Simulation summary

Q: What does PBE0 give for CsAg₂I₃ (space group Pnma)?
A: The net magnetization is 0.00 μ_B/atom.

Q: What does r2SCAN give for NaSr₁₄B₅N₁₅ (space group P4/m) (remark: the magnetic order is undecided)?
A: The net magnetization is 0.03 μ_B/atom.

Q: What does r2SCAN give for NaMn₂Si₂Te₆ (space group P3̄1c)?
A: The net magnetization is 0.82 μ_B/atom.

Q: What does r2SCAN give for Ti₄Fe₃Hg₂ (space group I4/mmm) (remark: the magnetic order is undecided)?
A: The net magnetization is 0.00 μ_B/atom.

Task: estimate the r²SCAN+rVV10 result for CsY10Ni8Bi8Te4 (space group Pm).
Answer: net magnetization 0.00 μ_B/atom

Task: estimate the r2SCAN result for KBaHfWO₆ (space group F4̄3m).
Answer: net magnetization 0.00 μ_B/atom

Q: What does r²SCAN+rVV10 give for Nd₅B₄C₄Se₂S₃ (space group Cmce) (remark: 4f moments left out)?
A: The net magnetization is 0.00 μ_B/atom.

Q: What does r²SCAN+rVV10 give for Cu₂HgAl₂Te₅ (space group C222)?
A: The net magnetization is 0.00 μ_B/atom.

Q: What does r2SCAN give for AcNi2As2 (space group I4/mmm)?
A: The net magnetization is 0.00 μ_B/atom.

Task: estimate the r2SCAN result for Li₂Be₇Nb₂O₁₁ (space group R3m).
Answer: net magnetization 0.00 μ_B/atom

Q: What does r²SCANh give for Be₁₅NiSe₁₆ (space group C2/m)?
A: The net magnetization is 0.00 μ_B/atom.

Q: What does r2SCAN give for Ba₂MgO₂F₂ (space group I4/mmm)?
A: The net magnetization is 0.00 μ_B/atom.

Q: What does r2SCAN give for Pa₃SbN₄ (space group P4/mmm)?
A: The net magnetization is 0.00 μ_B/atom.

Task: estimate the r²SCAN+rVV10 result for BeGaAsTe (space group Pmn21).
Answer: net magnetization 0.00 μ_B/atom

Q: What does r²SCAN+rVV10 give for K₃Rh₉In₃Sn₈ (space group Pmm2)?
A: The net magnetization is 0.00 μ_B/atom.

Q: What does r²SCAN+rVV10 give for Ag₃SbTe₄ (space group C2/m)?
A: The net magnetization is 0.00 μ_B/atom.